compound & space group & system & functional & result \\
\hline
cubic Ru2ScTi & Fm-3m & - & r2SCAN meta-GGA & 300 K resistivity of 8-nm-wide square nanowires from r2SCAN, corrected for spin-orbit interaction where applicable 16.6 uOhm cm; τ_Drude (300 K, r2SCAN, SOC-corrected where applicable) 21.6 fs; ρph(77 K) from Ziman's formula (r2SCAN, with any SOC correction) 0.72 uOhm cm; ħω_p (r2SCAN, incl. any SOC correction) 6.23 eV; d ln ρe-ph/dT at T = 300 K (r2SCAN, SOC-corrected where applicable) 0.379 % per K; resistivity anisotropy ρ_max/ρ_min 1.00 \\
MAX-phase CGaTi2 & - & - & r2SCAN meta-GGA & 300 K resistivity of 8-nm-wide square nanowires from r2SCAN, corrected for spin-orbit interaction where applicable 19.3 uOhm cm; τ_Drude (300 K, r2SCAN, SOC-corrected where applicable) 22.3 fs; ρph(77 K) from Ziman's formula (r2SCAN, with any SOC correction) 1.55 uOhm cm; ħω_p (r2SCAN, incl. any SOC correction) 3.87 eV; temperature coefficient of resistivity (TCR) due to electron-phonon scattering at 300 K 0.419 % per K; ρ_max/ρ_min over directions (r2SCAN, SOC-corrected where applicable) 4.91 \\
RuB & P-6m2 & - & r2SCAN meta-GGA & 300 K resistivity of 8-nm-wide square nanowires from r2SCAN, corrected for spin-orbit interaction where applicable 11.1 uOhm cm; τ_Drude (300 K, r2SCAN, SOC-corrected where applicable) 20.8 fs; ρph(77 K) from Ziman's resistivity formula 0.42 uOhm cm; ħω_p (r2SCAN, incl. any SOC correction) 5.98 eV; d ln ρe-ph/dT at T = 300 K (r2SCAN, SOC-corrected where applicable) 0.445 % per K; ρ_max/ρ_min over directions (r2SCAN, SOC-corrected where applicable) 3.69 \\
V3S & I-42m & - & r2SCAN meta-GGA & 300 K resistivity of 8-nm-wide square nanowires from r2SCAN, corrected for spin-orbit interaction where applicable 140.1 uOhm cm; τ_Drude(300 K) 6.91 fs; ρph(77 K) from Ziman's formula (r2SCAN, with any SOC correction) 19.51 uOhm cm; intraband plasma energy at the r2SCAN level 1.95 eV; d ln ρe-ph/dT at T = 300 K (r2SCAN, SOC-corrected where applicable) 0.392 % per K; ρ_max/ρ_min over directions (r2SCAN, SOC-corrected where applicable) 1.91 \\
Heusler Cu2InTi & - & - & r2SCAN meta-GGA & 300 K resistivity of 8-nm-wide square nanowires from r2SCAN, corrected for spin-orbit interaction where applicable 29.2 uOhm cm; τ_Drude (300 K, r2SCAN, SOC-corrected where applicable) 13.3 fs; ρph(77 K) from Ziman's resistivity formula 3.15 uOhm cm; ħω_p (r2SCAN, incl. any SOC correction) 4.48 eV; d ln ρe-ph/dT at T = 300 K (r2SCAN, SOC-corrected where applicable) 0.358 % per K; ρ_max/ρ_min over directions (r2SCAN, SOC-corrected where applicable) 1.00 \\
monoclinic AsSc2Se & C2/m & spin-orbit: if heavy & r2SCAN meta-GGA & 300 K resistivity of 8-nm-wide square nanowires from r2SCAN, corrected for spin-orbit interaction where applicable 37.9 uOhm cm; phonon-limited resistivity–density product at 300 K 97.5 μΩ cm g/cm³ \\
orthorhombic N3ScZr2 & Immm & - & r2SCAN meta-GGA & 300 K resistivity of 8-nm-wide square nanowires from r2SCAN, corrected for spin-orbit interaction where applicable 20.2 uOhm cm; τ_Drude (300 K, r2SCAN, SOC-corrected where applicable) 7.8 fs; ρph(77 K) from Ziman's formula (r2SCAN, with any SOC correction) 0.82 uOhm cm; ħω_p (r2SCAN, incl. any SOC correction) 6.94 eV; temperature coefficient of resistivity (TCR) due to electron-phonon scattering at 300 K 0.462 % per K; ρ_max/ρ_min over directions (r2SCAN, SOC-corrected where applicable) 1.42 \\
monoclinic P4Pd & P21/c & - & r2SCAN meta-GGA & 300 K resistivity of 8-nm-wide square nanowires from r2SCAN, corrected for spin-orbit interaction where applicable 74.7 uOhm cm; τ_Drude (300 K, r2SCAN, SOC-corrected where applicable) 4.7 fs; ρph(77 K) from Ziman's formula (r2SCAN, with any SOC correction) 12.53 uOhm cm; ħω_p (r2SCAN, incl. any SOC correction) 3.86 eV; d ln ρe-ph/dT at T = 300 K (r2SCAN, SOC-corrected where applicable) 0.367 % per K; ρ_max/ρ_min over directions (r2SCAN, SOC-corrected where applicable) 1.74 \\